Calculated properties

When TiVAl2 (space group P4/mmm) is calculated with DFT-r2SCAN, the Ti 3d projected DOS at the Fermi level (states/eV per Ti atom) is 0.88, the V 3d projected DOS at the Fermi level (states/eV per V atom) is 0.61 and the Al 3p projected DOS at the Fermi level (states/eV per Al atom) is 0.15.